Relaxed structures from a DFT study of CH2 on N's site in free-standing monolayer h-BN

They can include metastable forms and reference structures, such as a clean host or a free molecule. Learned potentials proposed many of the starting structures, and made any amorphous part.

A slab (B81CH2N80, charge +1), relaxed in HSE06:
164
Lattice="22.4557 0 0 -11.2278 19.4472 0 0 0 16" pbc="T T F"
H 10.114 18.839 6.443
N 9.997 18.739 7.46
N 11.226 3.602 7.649
N 9.979 5.763 7.635
N 12.473 5.763 7.638
B 8.733 6.482 7.645
B 11.225 6.482 7.627
N 8.732 7.922 7.628
N 11.227 7.922 7.616
N 13.721 7.924 7.64
B 7.485 8.64 7.642
B 9.979 8.639 7.615
B 12.474 8.64 7.622
N 7.485 10.082 7.631
N 9.98 10.081 7.61
N 12.475 10.082 7.619
N 14.97 10.083 7.65
B 6.237 10.799 7.647
B 8.732 10.796 7.619
B 11.228 10.795 7.614
B 13.723 10.798 7.633
N 6.238 12.242 7.641
N 8.732 12.24 7.622
N 11.228 12.239 7.621
N 13.724 12.241 7.637
B 9.98 12.948 7.625
B 7.483 12.953 7.634
B 12.478 12.951 7.634
N 7.485 14.401 7.641
N 9.981 14.398 7.635
N 12.478 14.397 7.649
B 6.235 15.12 7.648
B 8.73 15.1 7.642
B 11.233 15.096 7.648
N 8.734 16.56 7.637
B 9.982 17.211 7.614
B 7.492 0.002 7.727
B 9.981 0.001 7.681
B 12.471 0.002 7.67
B 14.958 0.005 7.686
B 17.441 0.012 7.714
B 19.901 0.045 7.715
N 7.491 1.441 7.727
N 9.981 1.441 7.674
N 12.472 1.442 7.666
N 14.962 1.443 7.69
N 17.449 1.446 7.737
B 8.737 2.163 7.692
B 11.225 2.163 7.662
B 13.712 2.166 7.674
B 16.197 2.171 7.717
N 8.734 3.602 7.677
N 13.717 3.604 7.668
N 16.208 3.607 7.723
B 7.49 4.324 7.703
B 9.98 4.323 7.652
B 12.47 4.325 7.65
B 14.959 4.328 7.69
N 7.486 5.763 7.68
N 14.965 5.765 7.681
B 6.241 6.484 7.706
B 13.718 6.485 7.651
B 16.21 6.488 7.707
N 3.744 7.924 7.748
N 6.238 7.923 7.677
N 16.215 7.925 7.691
B -4.993 8.646 7.711
B 4.992 8.643 7.698
B 14.968 8.643 7.659
N -4.99 10.084 7.693
N -2.494 10.083 7.731
N 0.001 10.082 7.746
N 2.496 10.083 7.721
N 4.99 10.083 7.673
B -6.237 10.802 7.667
B -3.742 10.804 7.704
B -1.247 10.804 7.727
B 1.248 10.803 7.722
B 3.743 10.802 7.688
N -6.237 12.243 7.663
N -3.742 12.244 7.689
N -1.246 12.244 7.703
N 1.249 12.244 7.696
N 3.744 12.244 7.671
B -7.482 12.958 7.654
B -4.988 12.963 7.677
B -2.493 12.964 7.692
B 0.001 12.964 7.694
B 2.495 12.964 7.678
B 4.989 12.961 7.654
N -7.483 14.402 7.667
N -4.989 14.405 7.682
N -2.494 14.405 7.686
N 0.002 14.405 7.682
N 2.498 14.406 7.669
N 4.993 14.407 7.652
B -8.725 15.111 7.669
B -6.232 15.122 7.688
B -3.739 15.125 7.69
B -1.246 15.125 7.684
B 1.248 15.125 7.674
B 3.741 15.125 7.662
N -8.728 16.559 7.704
N -6.236 16.566 7.721
N -3.741 16.566 7.702
N -1.246 16.566 7.682
N 1.249 16.567 7.671
N 3.745 16.568 7.666
N 6.242 16.57 7.654
N 11.231 16.554 7.656
B -9.96 17.263 7.717
B -4.983 17.286 7.727
B -2.492 17.287 7.695
B 0 17.287 7.675
B 2.492 17.288 7.671
B 4.983 17.288 7.67
B 7.475 17.283 7.654
N -2.493 18.727 7.698
N 0 18.727 7.673
N 2.493 18.728 7.674
N 4.986 18.73 7.691
N 7.482 18.735 7.691
B 5.006 0.004 7.808
N 5.004 1.442 7.827
N 19.932 1.453 7.848
B 6.251 2.165 7.77
B 18.676 2.183 7.8
N 6.243 3.603 7.758
N 18.698 3.611 7.822
B 5.001 4.327 7.804
B 17.449 4.334 7.765
N -2.502 5.769 7.838
N 4.994 5.765 7.767
N 17.458 5.768 7.753
B 3.749 6.487 7.792
B 18.705 6.491 7.78
N -3.745 7.926 7.752
N -1.248 7.921 7.805
N 1.248 7.921 7.806
B -2.496 8.645 7.763
B 0.001 8.644 7.788
B 2.496 8.643 7.759
B -7.473 17.284 7.753
N -9.968 18.707 7.848
N -7.478 18.727 7.832
N -4.985 18.727 7.754
B 2.525 0.007 7.919
B 3.771 2.17 7.904
N 3.754 3.606 7.89
B 2.511 4.334 7.93
B 19.944 4.339 7.876
N 0 5.758 7.918
N 2.501 5.767 7.864
B -1.249 6.486 7.856
B 1.251 6.485 7.867
N 2.523 1.445 8.002
N -1.268 3.612 7.991
N 1.264 3.611 8.044
B 0.002 4.326 8.003
B -11.167 19.421 7.967
B 21.156 2.193 8.079
B 1.304 2.186 8.156
C -0.018 1.412 8.451
H -0.023 1.355 9.557

A slab (B81CH2N80, net moment 1 μB), relaxed in HSE06:
164
Lattice="22.4557 0 0 -11.2278 19.4472 0 0 0 16" pbc="T T F"
H 0.67 1.827 6.497
B 1.247 2.16 7.574
N 2.512 1.432 7.729
N 1.249 3.62 7.729
N 3.742 3.601 7.738
B 7.488 -0.002 7.781
B 9.982 -0.001 7.796
B 12.477 0 7.829
N 4.998 1.438 7.781
N 7.489 1.439 7.78
N 9.982 1.44 7.794
N 12.475 1.44 7.824
B 3.75 2.156 7.752
B 6.242 2.159 7.775
B 8.735 2.16 7.783
B 11.228 2.161 7.804
B 13.721 2.161 7.839
N 6.238 3.601 7.766
N 8.733 3.601 7.779
N 11.227 3.601 7.796
N 13.721 3.602 7.823
B -0.004 4.328 7.841
B 2.495 4.33 7.751
B 4.99 4.321 7.755
B 7.485 4.321 7.771
B 9.98 4.321 7.784
B 12.474 4.322 7.802
B 14.967 4.323 7.831
N -2.502 5.772 7.831
N -0.003 5.768 7.812
N 2.496 5.77 7.78
N 4.99 5.762 7.766
N 7.484 5.762 7.77
N 9.979 5.761 7.778
N 12.474 5.762 7.789
N 14.968 5.763 7.806
N 17.461 5.766 7.825
B -3.748 6.489 7.811
B -1.251 6.488 7.814
B 1.247 6.487 7.785
B 3.743 6.487 7.775
B 6.237 6.482 7.771
B 8.732 6.482 7.775
B 11.226 6.482 7.78
B 13.721 6.483 7.789
B 16.214 6.485 7.802
N -3.746 7.928 7.783
N -1.249 7.928 7.789
N 1.247 7.927 7.779
N 3.743 7.926 7.779
N 6.237 7.923 7.779
N 8.732 7.922 7.778
N 11.226 7.922 7.777
N 13.721 7.923 7.776
N 16.216 7.925 7.778
B -4.993 8.646 7.773
B -2.497 8.647 7.779
B -0.001 8.647 7.781
B 2.495 8.646 7.78
B 4.99 8.645 7.783
B 7.485 8.643 7.783
B 9.979 8.642 7.78
B 12.474 8.642 7.775
B 14.968 8.643 7.771
N -4.991 10.085 7.762
N -2.495 10.086 7.768
N 0 10.087 7.776
N 2.495 10.086 7.785
N 4.99 10.085 7.793
N 7.485 10.083 7.795
N 9.979 10.082 7.789
N 12.474 10.082 7.776
N 14.97 10.083 7.764
B -6.238 10.804 7.761
B -3.743 10.805 7.762
B -1.247 10.806 7.772
B 1.248 10.806 7.783
B 3.743 10.806 7.796
B 6.238 10.804 7.803
B 8.732 10.802 7.801
B 11.227 10.802 7.789
B 13.722 10.802 7.771
N -6.237 12.243 7.762
N -3.741 12.245 7.761
N -1.246 12.246 7.773
N 1.249 12.246 7.791
N 3.744 12.246 7.81
N 6.238 12.244 7.823
N 8.732 12.242 7.823
N 11.227 12.241 7.806
N 13.723 12.242 7.778
B -7.484 12.961 7.773
B -4.989 12.964 7.762
B -2.494 12.965 7.768
B 0.001 12.966 7.785
B 2.496 12.966 7.808
B 4.991 12.966 7.829
B 7.485 12.963 7.839
B 9.98 12.961 7.831
B 12.476 12.96 7.801
N -7.482 14.4 7.783
N -4.988 14.404 7.768
N -2.493 14.405 7.773
N 0.002 14.406 7.793
N 2.497 14.407 7.823
N 12.477 14.399 7.825
B -8.73 15.117 7.811
B -6.235 15.122 7.779
B -3.741 15.125 7.772
B -1.246 15.126 7.785
B 1.249 15.127 7.813
B 3.744 15.127 7.849
N -8.727 16.555 7.831
N -6.234 16.562 7.789
N -3.74 16.565 7.777
N -1.245 16.566 7.791
N 1.25 16.567 7.823
B -7.482 17.28 7.814
B -4.987 17.284 7.781
B -2.493 17.286 7.784
B 0.002 17.286 7.808
B 2.497 17.287 7.849
N -7.482 18.721 7.812
N -4.987 18.724 7.78
N -2.493 18.726 7.786
N 0.002 18.727 7.811
B -8.729 19.441 7.842
B -6.234 19.444 7.786
B 14.972 0.001 7.882
N 14.968 1.441 7.872
N 17.459 1.443 7.949
B 16.213 2.163 7.895
N 16.214 3.604 7.867
N 18.705 3.609 7.932
B 17.459 4.327 7.873
B 19.949 4.336 7.909
N 4.992 14.407 7.853
N 7.485 14.403 7.872
N 9.98 14.4 7.867
B 6.239 15.126 7.882
B 8.732 15.12 7.895
B 11.229 15.118 7.873
N 3.745 16.567 7.869
N 6.24 16.568 7.919
N 8.732 16.559 7.949
N 11.23 16.555 7.932
B 4.992 17.288 7.905
B 12.483 17.269 7.909
N 2.497 18.727 7.854
N 4.993 18.728 7.919
B 17.468 0.002 7.965
B 18.701 2.168 7.991
N -1.261 3.621 7.983
B 7.488 17.287 7.965
B 9.98 17.272 7.991
N -9.97 18.705 7.983
N 7.491 18.73 8.016
B 19.966 0.003 8.099
N 19.945 1.453 8.109
N 9.983 18.707 8.109
B 21.17 2.202 8.21
B 11.245 19.393 8.21
C 0.02 1.452 8.526
H 0.454 1.702 9.503

A slab (B81CH2N80, net moment 1 μB), relaxed in HSE06:
164
Lattice="22.4557 0 0 -11.2278 19.4472 0 0 0 16" pbc="T T F"
B 11.228 6.483 6.849
N 11.228 7.923 6.849
B 7.485 0 6.932
B 9.98 -0.001 6.879
B 12.476 -0.001 6.879
B 14.971 0 6.932
N 7.487 1.44 6.927
N 9.981 1.44 6.873
N 12.475 1.44 6.873
N 14.969 1.44 6.927
B 8.734 2.161 6.891
B 11.228 2.16 6.865
B 13.722 2.161 6.891
N 8.734 3.601 6.879
N 11.228 3.601 6.857
N 13.722 3.601 6.88
B 7.487 4.322 6.902
B 9.981 4.322 6.861
B 12.475 4.322 6.861
B 14.969 4.322 6.902
N 4.992 5.763 6.945
N 7.486 5.762 6.884
N 9.981 5.762 6.853
N 12.475 5.762 6.853
N 14.97 5.762 6.884
N 17.463 5.763 6.946
B 6.239 6.483 6.9
B 8.733 6.483 6.862
B 13.722 6.483 6.862
B 16.217 6.483 6.9
N -3.744 7.924 6.917
N 3.744 7.924 6.916
N 6.238 7.923 6.879
N 8.733 7.923 6.856
N 13.723 7.923 6.856
N 16.217 7.923 6.88
B -4.991 8.644 6.888
B -2.495 8.642 6.919
B 0 8.642 6.937
B 2.495 8.642 6.919
B 4.991 8.644 6.888
B 7.486 8.644 6.865
B 9.98 8.644 6.854
B 12.475 8.644 6.855
B 14.97 8.644 6.865
N -4.99 10.084 6.876
N -2.495 10.083 6.89
N 0 10.082 6.9
N 2.495 10.083 6.89
N 4.99 10.084 6.875
N 7.485 10.084 6.866
N 9.98 10.084 6.865
N 12.475 10.084 6.866
N 14.97 10.084 6.867
B -6.238 10.804 6.873
B -3.742 10.804 6.879
B -1.247 10.803 6.887
B 1.247 10.803 6.887
B 3.742 10.804 6.878
B 6.238 10.804 6.873
B 8.733 10.805 6.875
B 11.228 10.805 6.878
B 13.723 10.805 6.875
N -6.237 12.245 6.884
N -3.742 12.244 6.875
N -1.247 12.244 6.874
N 1.248 12.244 6.873
N 3.743 12.244 6.875
N 6.238 12.245 6.884
N 8.733 12.245 6.899
N 11.228 12.245 6.911
N 13.723 12.245 6.9
B -7.485 12.965 6.907
B -4.99 12.965 6.886
B -2.495 12.964 6.874
B 0 12.964 6.871
B 2.495 12.964 6.874
B 4.99 12.965 6.886
B 7.485 12.965 6.907
B 9.98 12.965 6.931
B 12.475 12.965 6.931
N -7.484 14.404 6.944
N -4.99 14.406 6.904
N -2.495 14.405 6.877
N 0 14.405 6.868
N 2.495 14.405 6.877
N 4.99 14.406 6.904
N 7.484 14.404 6.944
B -6.238 15.126 6.944
B -3.743 15.126 6.897
B -1.248 15.125 6.873
B 1.248 15.125 6.873
B 3.743 15.126 6.897
B 6.238 15.126 6.943
N -3.743 16.566 6.913
N -1.248 16.566 6.876
N 1.248 16.566 6.875
N 3.743 16.566 6.912
B -2.495 17.286 6.894
B 0 17.286 6.873
B 2.495 17.286 6.894
N -2.496 18.727 6.896
N 0 18.726 6.872
N 2.496 18.727 6.896
B 6.242 2.161 6.974
B 16.214 2.161 6.975
N 6.24 3.602 6.952
N 16.215 3.602 6.952
B 4.994 4.323 6.991
B 17.462 4.323 6.992
N -2.499 5.767 7.026
N 2.499 5.767 7.025
B -3.745 6.485 6.959
B -1.248 6.481 7.024
B 1.248 6.481 7.023
B 3.745 6.485 6.959
N -1.247 7.921 6.955
N 1.247 7.921 6.955
N 9.98 14.405 6.991
N 12.475 14.404 6.992
B -8.731 15.123 7.001
B 8.731 15.123 7.001
B 11.228 15.124 7.05
N -6.238 16.567 6.988
N 6.238 16.567 6.987
B -4.99 17.286 6.96
B 4.99 17.286 6.96
N -4.991 18.727 6.978
N 4.991 18.727 6.978
B 4.991 0 7.059
B 17.465 0 7.059
N 4.997 1.441 7.054
N 17.459 1.441 7.054
B 3.755 2.163 7.145
B 18.7 2.163 7.146
N 3.75 3.604 7.087
N 18.706 3.604 7.088
B 2.505 4.33 7.121
B 19.951 4.33 7.121
N 0 5.759 7.089
N -8.729 16.56 7.08
N 8.729 16.56 7.08
B -7.484 17.285 7.074
B 7.484 17.285 7.074
N -7.485 18.727 7.146
N 7.485 18.727 7.146
B 0 4.322 7.226
N 11.228 16.56 7.176
B -9.973 17.275 7.213
B 9.973 17.275 7.213
N 2.518 1.446 7.319
N 19.938 1.446 7.32
N -1.265 3.616 7.274
N 1.265 3.616 7.273
B -8.728 19.442 7.312
B 8.728 19.442 7.313
N -9.965 18.7 7.409
N 9.965 18.7 7.409
B 1.299 2.19 7.485
B 21.157 2.19 7.485
B 11.228 19.36 7.788
C 0 1.491 7.958
H 0 1.795 9.022
H 11.227 19.115 9.151

A slab (B81CH2N80, charge -1), relaxed in r2SCAN+rVV10:
164
Lattice="22.4948 0 0 -11.2474 19.4811 0 0 0 16" pbc="T T F"
H 0.795 1.901 6.408
B 1.151 2.107 7.582
N 2.513 1.417 7.826
B 3.722 2.143 7.812
B 6.239 2.157 7.845
N 1.234 3.632 7.826
N 3.739 3.602 7.755
N 6.243 3.603 7.802
N 8.745 3.605 7.83
B 2.467 4.316 7.811
B 4.975 4.315 7.781
B 7.486 4.322 7.809
B 9.991 4.325 7.839
N 4.992 5.77 7.801
N 7.493 5.769 7.803
N 9.994 5.77 7.832
B 3.738 6.488 7.844
B 6.236 6.486 7.809
B 8.74 6.489 7.82
N 6.245 7.935 7.829
N 8.744 7.934 7.832
B 7.492 8.654 7.839
B 9.999 -0.001 7.887
B 12.501 0 7.906
N 5.003 1.435 7.874
N 7.5 1.439 7.863
N 9.999 1.441 7.869
N 12.498 1.443 7.896
N 14.996 1.444 7.948
B 8.744 2.161 7.852
B 11.246 2.163 7.874
B 13.748 2.164 7.915
N 11.245 3.606 7.861
N 13.745 3.608 7.905
B 12.495 4.327 7.877
B 14.996 4.329 7.93
N 2.495 5.78 7.873
N 12.494 5.771 7.87
N 14.994 5.773 7.916
B 1.248 6.494 7.926
B 11.243 6.491 7.851
B 13.745 6.492 7.89
B 16.246 6.494 7.932
N -3.751 7.944 7.943
N 1.249 7.947 7.918
N 3.747 7.94 7.862
N 11.245 7.935 7.856
N 13.745 7.936 7.886
N 16.244 7.939 7.916
B -4.998 8.66 7.924
B -2.498 8.662 7.943
B 0.001 8.662 7.935
B 2.498 8.659 7.891
B 4.994 8.656 7.851
B 9.993 8.655 7.851
B 12.495 8.656 7.875
B 14.996 8.658 7.9
N -4.998 10.104 7.914
N -2.498 10.107 7.925
N 0.001 10.109 7.921
N 2.5 10.107 7.894
N 4.998 10.103 7.868
N 7.496 10.1 7.861
N 9.996 10.099 7.871
N 12.496 10.099 7.886
N 14.996 10.101 7.901
B -6.248 10.823 7.909
B -3.747 10.825 7.918
B -1.247 10.826 7.921
B 1.251 10.826 7.908
B 3.749 10.824 7.886
B 6.247 10.822 7.874
B 8.745 10.821 7.878
B 11.246 10.821 7.89
B 13.747 10.822 7.9
N -6.246 12.264 7.915
N -3.746 12.267 7.915
N -1.246 12.27 7.915
N 1.253 12.271 7.908
N 3.751 12.269 7.898
N 6.249 12.266 7.896
N 8.747 12.264 7.906
N 11.247 12.262 7.918
N 13.748 12.263 7.917
B -7.496 12.986 7.925
B -4.996 12.988 7.918
B -2.496 12.989 7.915
B 0.003 12.99 7.912
B 2.502 12.99 7.906
B 5.001 12.99 7.906
B 7.499 12.988 7.916
B 9.998 12.987 7.931
B 12.498 12.987 7.934
N -7.492 14.424 7.945
N -4.993 14.428 7.927
N -2.494 14.431 7.916
N 0.005 14.433 7.912
N 2.503 14.433 7.914
N 5.002 14.433 7.925
N 7.499 14.429 7.948
B -6.244 15.151 7.945
B -3.745 15.152 7.922
B -1.245 15.153 7.912
B 1.254 15.154 7.913
B 3.754 15.155 7.926
N -3.742 16.592 7.923
N -1.244 16.595 7.909
N 1.255 16.596 7.914
N 3.754 16.597 7.938
B -4.995 17.315 7.936
B -2.496 17.316 7.909
B 0.004 17.317 7.907
B 2.505 17.318 7.926
N -4.99 18.753 7.92
N -2.493 18.757 7.895
N 0.004 18.759 7.899
N 2.503 18.76 7.925
B -6.249 19.478 7.927
B -3.749 19.478 7.892
B 2.506 0.012 8
B 15.002 0.001 7.951
B 17.505 0.004 8.035
N 17.492 1.446 8.033
B 16.248 2.166 7.983
N 16.243 3.61 7.971
B 0.014 4.328 7.998
B 17.497 4.332 8.002
N -2.506 5.787 8.001
N -0.004 5.789 7.992
N 17.492 5.778 7.967
B -3.748 6.499 7.97
B -1.247 6.498 7.991
N -1.251 7.948 7.959
N 9.998 14.426 7.973
N 12.5 14.424 7.97
B -8.743 15.15 7.972
B 6.253 15.156 7.952
B 8.751 15.153 7.984
B 11.251 15.151 8.004
N -8.738 16.582 8.004
N -6.239 16.588 7.961
N 6.253 16.598 7.984
N 8.749 16.59 8.034
B -7.492 17.316 7.993
B 5.005 17.32 7.969
B 7.507 17.322 8.036
N -7.486 18.748 7.994
N 5.003 18.761 7.983
B 18.747 2.17 8.095
N -1.265 3.632 8.145
N 18.738 3.616 8.069
B -2.498 4.339 8.069
N 11.251 16.583 8.071
B -9.988 17.312 8.071
B 10.004 17.314 8.096
N -9.984 18.734 8.146
N 7.506 18.764 8.086
B 20.013 0.01 8.181
N 19.985 1.456 8.204
N 10.004 18.743 8.205
B -1.259 2.196 8.347
B -11.224 19.457 8.347
C 0.055 1.475 8.621
H 0.503 1.734 9.592

A slab (B81CH2N80, charge -1), relaxed in r2SCAN+rVV10:
164
Lattice="22.4948 0 0 -11.2474 19.4811 0 0 0 16" pbc="T T F"
B 9.995 -0.002 6.739
N 9.997 1.442 6.748
N 12.498 1.442 6.746
B 11.248 2.162 6.747
N -3.748 12.265 6.745
N -1.249 12.265 6.732
N 1.25 12.265 6.734
B -2.5 12.987 6.732
B 0 12.987 6.724
B 2.5 12.987 6.736
N -2.499 14.43 6.724
N 0 14.43 6.71
N 2.5 14.43 6.726
B -3.752 15.153 6.75
B -1.25 15.152 6.714
B 1.251 15.152 6.715
N -1.25 16.594 6.715
N 1.25 16.594 6.715
B -2.503 17.316 6.741
B 0 17.316 6.716
B 2.503 17.316 6.741
N 0 18.759 6.723
B 1.253 19.479 6.738
N 7.496 1.442 6.813
N 14.999 1.442 6.808
B 8.744 2.162 6.779
B 13.752 2.162 6.775
N 8.747 3.606 6.783
N 11.248 3.607 6.753
N 13.748 3.606 6.778
B 7.494 4.326 6.818
B 9.996 4.327 6.765
B 12.499 4.327 6.762
B 15.002 4.326 6.811
N 7.498 5.772 6.806
N 9.998 5.772 6.767
N 12.498 5.772 6.764
N 14.998 5.772 6.797
B 6.246 6.492 6.826
B 8.746 6.493 6.782
B 11.248 6.494 6.766
B 13.749 6.493 6.776
B 16.25 6.492 6.816
N -3.748 7.937 6.826
N 3.749 7.937 6.834
N 6.248 7.937 6.802
N 8.748 7.937 6.781
N 11.248 7.937 6.773
N 13.748 7.937 6.774
N 16.247 7.937 6.792
B -4.997 8.658 6.794
B -2.497 8.655 6.82
B 0 8.655 6.838
B 2.498 8.655 6.826
B 4.998 8.658 6.804
B 7.497 8.66 6.789
B 9.998 8.661 6.783
B 12.498 8.661 6.78
B 14.998 8.66 6.78
N -4.998 10.101 6.771
N -2.498 10.1 6.775
N 0 10.1 6.782
N 2.499 10.1 6.781
N 4.998 10.101 6.78
N 7.498 10.102 6.789
N 9.998 10.103 6.802
N 12.497 10.103 6.799
N 14.997 10.102 6.781
B -6.248 10.825 6.775
B -3.748 10.822 6.762
B -1.249 10.821 6.762
B 1.25 10.821 6.765
B 3.749 10.823 6.769
B 6.249 10.825 6.784
B 8.749 10.828 6.808
B 11.248 10.829 6.823
B 13.747 10.828 6.802
N -6.248 12.267 6.78
N 3.749 12.265 6.751
N 6.248 12.266 6.787
N 8.748 12.268 6.838
N 13.747 12.268 6.833
B -7.499 12.993 6.822
B -5 12.99 6.763
B 5 12.99 6.77
B 7.5 12.993 6.827
N -4.999 14.431 6.771
N 4.999 14.431 6.775
B -6.252 15.156 6.828
B 3.752 15.153 6.753
B 6.253 15.156 6.831
N -3.75 16.595 6.761
N 3.751 16.595 6.762
B -5.006 17.317 6.821
B 5.006 17.317 6.821
N -5.003 18.759 6.845
N -2.502 18.759 6.752
N 2.502 18.759 6.751
N 5.003 18.759 6.843
B -3.757 19.479 6.801
B 3.758 19.479 6.799
B 6.24 2.16 6.881
B 16.255 2.16 6.875
N 6.248 3.607 6.873
N 16.248 3.607 6.865
B 4.994 4.325 6.925
B 17.502 4.325 6.917
N 4.999 5.772 6.877
N 17.497 5.772 6.867
B -3.746 6.492 6.881
B -1.248 6.488 6.949
B 3.747 6.492 6.889
N -1.249 7.935 6.863
N 1.249 7.935 6.867
N 11.248 12.268 6.872
B 9.999 12.998 6.893
B 12.496 12.998 6.891
N -7.497 14.431 6.856
N 7.498 14.431 6.86
B -8.75 15.161 6.949
N -6.249 16.595 6.862
N 6.249 16.595 6.863
B -6.263 19.477 6.947
B 6.264 19.477 6.944
N 4.999 1.442 6.964
N 17.496 1.442 6.96
N 3.753 3.609 7.032
N 18.743 3.609 7.026
N -2.501 5.775 6.956
N 0 5.769 7.022
N 2.501 5.775 6.961
B 1.248 6.488 6.952
N 9.998 14.431 6.972
N 12.498 14.431 6.97
B 8.75 15.161 6.951
N -8.744 16.591 7.024
N 8.745 16.591 7.025
B -7.506 17.321 6.975
B 7.507 17.321 6.975
N -7.501 18.759 7.036
N 7.502 18.759 7.034
B 3.743 2.157 7.09
B 18.753 2.157 7.085
B -2.499 4.328 7.064
B 2.499 4.328 7.069
B 11.248 15.169 7.061
N -1.263 3.618 7.227
N 1.264 3.618 7.229
B 0 4.321 7.177
N 11.248 16.588 7.231
B -9.99 17.332 7.24
B 9.99 17.332 7.239
N 2.515 1.449 7.29
N 19.98 1.449 7.287
B -8.773 19.462 7.269
B 8.773 19.462 7.267
N -9.969 18.732 7.445
N 9.969 18.732 7.444
B 1.278 2.175 7.483
B 21.217 2.175 7.481
C 0 1.487 8.007
B 11.247 19.354 8.106
H -0.001 1.889 9.043
H 11.247 18.982 9.29

A slab (B81CH2N80, charge -1), relaxed in HSE06:
164
Lattice="22.4557 0 0 -11.2278 19.4472 0 0 0 16" pbc="T T F"
H 0.81 1.907 6.41
B 1.155 2.107 7.586
N 2.511 1.415 7.837
B 3.718 2.139 7.839
N 1.233 3.628 7.836
N 3.734 3.596 7.79
B 2.464 4.31 7.838
B 4.967 4.308 7.831
N 4.995 1.432 7.913
N 7.487 1.436 7.922
N 9.981 1.439 7.936
B 6.228 2.154 7.896
B 8.728 2.157 7.917
B 11.226 2.159 7.94
N 6.233 3.597 7.858
N 8.729 3.598 7.897
N 11.225 3.6 7.929
B 7.473 4.315 7.874
B 9.974 4.318 7.909
B 12.472 4.32 7.944
N 2.49 5.77 7.912
N 4.984 5.76 7.857
N 7.48 5.759 7.872
N 9.976 5.76 7.904
N 12.472 5.761 7.94
B 3.732 6.477 7.895
B 6.225 6.475 7.874
B 8.724 6.477 7.892
B 11.223 6.479 7.924
N 3.74 7.927 7.921
N 6.233 7.921 7.897
N 8.729 7.92 7.905
N 11.224 7.921 7.929
B 4.985 8.641 7.917
B 7.479 8.639 7.909
B 9.975 8.64 7.924
B 12.472 8.641 7.949
N 4.989 10.085 7.936
N 7.483 10.082 7.93
N 9.978 10.081 7.941
B 6.235 10.803 7.941
B 8.73 10.802 7.946
B 2.501 0.013 8.012
B 9.981 -0.001 7.954
B 12.478 0 7.97
B 14.975 0.001 8.006
N 12.475 1.44 7.96
N 14.969 1.441 8.001
B 13.723 2.16 7.975
B 16.218 2.162 8.028
N 13.72 3.601 7.967
N 16.213 3.604 8.019
B 0.014 4.32 8.009
B 14.969 4.321 7.988
B 17.465 4.324 8.043
N -2.502 5.777 8.038
N -0.004 5.778 8.02
N 14.967 5.763 7.98
N 17.461 5.768 8.019
B -3.743 6.488 8.021
B -1.245 6.487 8.03
B 1.245 6.483 7.965
B 13.72 6.481 7.959
B 16.217 6.483 7.995
N -3.746 7.931 8.01
N -1.249 7.934 8.016
N 1.246 7.933 7.972
N 13.72 7.922 7.959
N 16.215 7.925 7.989
B -4.991 8.645 7.999
B -2.494 8.647 8.011
B 0.001 8.647 7.995
B 2.493 8.644 7.951
B 14.969 8.643 7.976
N -4.991 10.086 7.998
N -2.495 10.09 8.004
N 0.001 10.091 7.992
N 2.495 10.089 7.961
N 12.473 10.081 7.96
N 14.969 10.083 7.981
B -6.237 10.804 7.992
B -3.741 10.806 8.001
B -1.246 10.807 7.999
B 1.249 10.807 7.978
B 3.742 10.805 7.953
B 11.225 10.802 7.96
B 13.722 10.803 7.977
N -6.235 12.243 7.999
N -3.74 12.246 8.002
N -1.245 12.248 7.996
N 1.25 12.249 7.981
N 3.744 12.248 7.966
N 6.237 12.244 7.961
N 8.731 12.242 7.969
N 11.227 12.24 7.982
N 13.724 12.241 7.99
B -7.483 12.963 8
B -4.988 12.965 8.002
B -2.492 12.966 7.999
B 0.003 12.967 7.988
B 2.497 12.967 7.976
B 4.991 12.967 7.97
B 7.485 12.965 7.977
B 9.98 12.963 7.99
B 12.476 12.963 7.997
N -7.48 14.399 8.013
N -4.985 14.402 8.006
N -2.49 14.405 7.997
N 0.004 14.407 7.987
N 2.498 14.408 7.982
N 4.992 14.407 7.987
N 7.485 14.403 8.003
N 9.98 14.4 8.022
N 12.478 14.398 8.022
B -8.728 15.123 8.025
B -6.234 15.124 8.013
B -3.739 15.125 8
B -1.244 15.127 7.989
B 1.251 15.127 7.984
B 3.746 15.128 7.989
B 6.241 15.129 8.006
B 8.734 15.125 8.03
B 11.23 15.124 8.046
N -8.723 16.552 8.041
N -6.229 16.559 8.019
N -3.736 16.563 7.994
N -1.242 16.566 7.981
N 1.251 16.567 7.982
N 3.746 16.568 7.999
N 6.241 16.568 8.032
B -7.48 17.286 8.034
B -4.987 17.285 7.998
B -2.492 17.286 7.979
B 0.003 17.287 7.976
B 2.499 17.288 7.989
B 4.995 17.289 8.021
N -7.473 18.715 8.023
N -4.982 18.721 7.974
N -2.49 18.724 7.962
N 0.004 18.726 7.966
N 2.498 18.727 7.987
N 4.993 18.728 8.032
B -6.238 19.445 7.968
B -3.743 19.445 7.952
B 17.474 0.004 8.073
N 17.46 1.443 8.068
B 18.712 2.166 8.118
N -1.264 3.625 8.147
N 18.704 3.61 8.094
B -2.495 4.332 8.089
N 8.732 16.56 8.069
N 11.231 16.554 8.097
B -9.971 17.281 8.092
B 7.492 17.292 8.073
B 9.985 17.283 8.12
N -9.967 18.701 8.15
N 7.492 18.731 8.116
B 19.977 0.01 8.197
N 19.948 1.454 8.215
N 9.985 18.71 8.216
B -1.26 2.193 8.342
B -11.206 19.421 8.343
C 0.055 1.473 8.609
H 0.483 1.721 9.59
